{"compound": "amorphous SiO₂ surface model (OH coverage = 4.1 nm⁻²)", "system": "band of the O-H stretch of hydrogen-bonded OH bonded to Si (the lower in wavenumber of 2 such; one mode per cell) at the reacting site before the step O-H* + Si(nPr)(OMe)3 → O-Si(OMe)3* + C3H8, A_cell = 1.5 nm²", "method": "rev-vdW-DF2", "remark": "one small patch, and a learned potential made the glass", "mean internuclear distance r of the bonds taking part in the stretch [Å]": 0.992}